Calculated properties

Formula, Theory, Isochoric thermal pressure coefficient γV at 300 K calculated with PBEsol [MPa/K]
Al, DFT-PBEsol, 4.83